Simulation summary

hybrid DFT (HSE06) run on GaZn2AgSe4 (Pm, monoclinic) finished: calculated width of the largest electronic gap close to E_F = 0.547 eV, calculated occupied-unoccupied gap = 0.547 eV
hybrid DFT (HSE06) run on Ga2Se3 (I4_1md, tetragonal), Bi_Se center (3-fold site), 1 in 24 (remark: doubtful: it includes the strain energy of another functional's geometry) finished: ΔE_sub = 2.40 eV
DFT (PBEsol) run on Pd4PtNb (Cmmm, orthorhombic) finished: atomic volume = 15.0 Å3/atom
v2-sregTM run on Rh3Ir3Pu2B4 (P6/mmm, hexagonal), Ir_Rh (q = 0) center, 24-atom cell finished: D(E) averaged from about 0.4 eV below to about 0.4 eV above E_F = 0.757 states/eV per atom, spin polarization P close to the Fermi level = 66.86 %, total magnetization of the cell = 20.93 μB, largest local spin magnetic moment μ_spin = 5.245 μB
PET-OMat-S (machine-learned potential) run on TlRb2Br3 (001) (Immm, orthorhombic), 14.3 Å film finished: surface energy γ = 0.16 J/m^2
HSE12 run on ordered Sn0.4Si0.1Ge0.5 (Cm, monoclinic) finished: D(E) averaged from about 0.4 eV below to about 0.4 eV above E_F = 0.020 states/eV per atom
PET-OMAD-S (machine-learned potential) run on Mg4Sb2N (I4/mmm, tetragonal) finished: atomic volume = 19.3 Å3/atom
MACE-MPA-0 (machine-learned potential) run on MgAuCu2 (I4/mmm), (100) surface, 3.9 Å film finished: surface energy γ = 1.01 J/m^2